DFT results

Within r²SCAN, Na2MgV2O7 (space group P-42_1m) is found to have a maximum atom-resolved spin moment of 0.000 μB.

NaSnVO4 (space group Pmc2_1) was studied in r²SCAN, where its maximum atom-resolved spin moment equals 1.820 μB.